Computed values

We ran r²SCAN on an O atom (bonded to 1 Ga and 2 Zn; 3.82 Å from the defect) at interstitial H (charge -1; as a hydroxyl; nearest metals Ga at 2.3 Å, Zn at 2.4 Å, In at 2.6 Å, Zn at 2.9 Å and In at 3.0 Å) in a-InGaZnO4 at a low density of 4.75 g/cm³ (remark: not checked against measurements; a learned potential made the glass; metals trap two of the electrons, and in HSE06 such forms are almost never as stable as charge +1; without the cell's charged background, about 0.2 eV higher per unit of positive charge; with the core hole its sign may differ) and found that its initial-state O 1s binding-energy shift (relative to its element's mean in the defect-free film) is -0.27 eV and its initial-state O 1s binding-energy shift (relative to the same atom without the defect) is 0.05 eV.
When the recoil ejection of F from the surface of α-quartz SiO2(0001) with 9.7 F per nm² (1.44 nm² slab at 0 K, outermost F launched along the outward normal, 1 bond to substrate Si) is calculated with r²SCAN+rVV10 on r²SCAN geometries (remark: not checked against measurements), the frozen-atom removal energy (to take neutral F far away with every atom frozen) is 7.05 eV.